{"formula": "the gas-phase protolysis NiCp2 + PH3 → Ni(PH2)Cp + CpH", "xc": "ωB97X-D3(BJ)", "reaction entropy at 298 K and 1 bar [J/(mol K)]": 58.6, "zero-point contribution to the reaction enthalpy [kJ/mol]": 5.6}
{"formula": "gas-phase reaction Hf(OMe)4 + NH3 → Hf(NH2)(OMe)3 + MeOH", "xc": "PBE0-D3(BJ)", "remark": "not checked against measurements", "reaction entropy at 298 K and 1 bar [J/(mol K)]": 37}